formula; space group; expt.; functional; result
SrCrHO2; P42/mmc; -; r2SCAN+rVV10; theoretical direct gap E_g^dir 0.75 eV
CsHf2Se6; Immm; -; r²SCAN; V/N 26 Å³ per atom
lithium barium arsenide Li4Ba3As4; Immm; -; PBE; magnetization M 0.0 Bohr magnetons per atom
Gd2NBr2; P3m1; -; r2SCAN+rVV10; V/N 23 Å³ per atom
nickel manganese iodide NiMnI2; R3m; -; r2SCAN+rVV10; V/N 26 Å³ per atom
Sr2(NO3)(OH)3; P-62m; -; HSE06; magnetization M 0.0 Bohr magnetons per atom
LiAlO2; P41212; density 2.55 g/cm³ (γ); r²SCAN; "crystallographic density D_x 2.63 g/cm³; decomposition energy (negative if stable) 11 meV atom⁻¹; atomisation energy per atom 5.67 eV/atom"
potassium beryllium silicide KBeSi; P-6m2; -; r²SCAN; B_0 36 GPa
KZnBi2; I4/mmm; -; r2SCAN+rVV10; magnetization M 0.0 Bohr magnetons per atom
barium iron nickel arsenide BaFeNiAs2; I-4m2; -; PBE; V/N 20 Å³ per atom
rhabdophane-type LaPO4; -; LaPO4 (monazite, P21/c): density 5.08 g/cm³ (calculated from cell); r²SCAN; "crystallographic density D_x 3.97 g/cm³; decomposition energy (negative if stable) 36 meV atom⁻¹; atomisation energy per atom 6.38 eV/atom"
SnB2O3F2; P31m; -; PBE; V/N 11 Å³ per atom